AcTiAsO₂ [Cmcm, #63] by hybrid DFT (HSE06) → calculated band gap in the presence of spin-orbit coupling 0.05 eV
PtSe₂ (platinum diselenide) [Cmcm, #63] by hybrid DFT (HSE06) → calculated band gap in the presence of spin-orbit coupling 0.00 eV; vs lab value: PtSe2 (1T, P-3m1): band gap 0.62 eV (film, bilayer, scanning tunneling spectroscopy)
Cu₄Sn₂S₅ [R-3m, #166] by hybrid DFT (HSE06) → calculated band gap in the presence of spin-orbit coupling 0.00 eV
Ca₆Sn₂NS [Fm-3m, #225] by r2SCAN+rVV10 → calculated band gap in the presence of spin-orbit coupling 0.00 eV